formula & symmetry & system & functional & remark & result \\
\hline
PbBiAsSe₅ & P1̄, No. 2 & - & HSE & - & Debye temperature Θ_D from the average sound velocity 146.8 K \\
Zr₄HfSiN₂ & P6̄m2, No. 187 & biaxial ε_∥ = +2.4%, (0001) plane & HSE12s & - & density of states within about 0.2 eV of the Fermi energy 0.568 states/eV per atom \\
SrCu₂O₃ & Pmmn, No. 59 & biaxial ε_∥ = -0.8%, (010) plane & GGA-PBEsol & - & average volume per atom 12.9 Å^3/atom \\
Ca₂PdAu₃In₂ & P3m1, No. 156 & - & MACE-MPA-0 (machine-learned potential) & - & single-crystal elastic constant C44 24.48 GPa; ν_VRH 0.320; longitudinal sound velocity v_l (polycrystalline) 3.162 km/s; S-wave velocity of the polycrystalline material 1.626 km/s; Debye temperature Θ_D from the average sound velocity 191.9 K \\
PbSeS & P4̄m2, No. 115 & - & vdW-DF-cx & doubtful: it relaxed to a cell whose proportions differ from the given one's by over 8% & average volume per atom 28.2 Å^3/atom \\
AlB₄N₅ & I4̄m2, No. 119 & biaxial ε_∥ = -0.5%, (100) plane & TASK & - & electron effective mass m* 0.46 mₑ \\
Ta₅MoSi₈ & Amm2, No. 38 & - & r²SCAN & - & computed energy band gap 0.00 eV \\
ScHf2N3 & P-3m1 & - & GGA-PBEsol & - & average volume per atom 11.3 Å^3/atom \\